DFT results

With PBE, we obtain for monoclinic FeZnPBr (No. 6) (biaxial ε∥ = +0.8%, (100) plane) a first-shell P bond distance (max.) of 2.512 Å and an out-of-plane strain ε⊥ for the (100) orientation of -0.823 %.
With PBE, we obtain for cubic PtIrSi (No. 216) an electronic density of states near the Fermi level (within about 0.2 eV) of 0.311 states/eV per atom and a ⟨vF⟩ of 9.980 10⁵ m/s.